{"formula": "bare GaAs(110)", "case": "surface Ga atom (bonded to 3 As, and to F of the adsorbate; 0.3 Å below the adsorbate-free surface's top heavy atom) beside the adsorbed product of the step WF6 → WF5* + F*, coverage 0.74 per nm²", "xc": "r2SCAN+rVV10", "remark": "the product may have lower forms", "min. Ga-As bond distance [Å]": 2.42, "longest Ga–As bond length [Å]": 2.62, "gallium–fluorine bond distance to the adsorbate [Å]": 1.77}
{"formula": "clean In0.5Ga0.5As(110)", "case": "surface Ga atom (bonded to 2 As, and to 2 F of the adsorbate; 0.2 Å below the adsorbate-free surface's top heavy atom) beside reacted ClF3 (split into Cl (on As and In), F (on Ga), F (on In) and F (on Ga and In)), coverage = 0.69/nm2", "xc": "r2SCAN+rVV10", "remark": "the alloy is an ordered stand-in; other products may be lower", "min. Ga-As bond distance [Å]": 2.39, "longest Ga–As bond length [Å]": 2.45, "length of the shortest gallium–fluorine bond to the adsorbate [Å]": 1.79, "Ga-F bond length to adsorbate (max) [Å]": 1.90}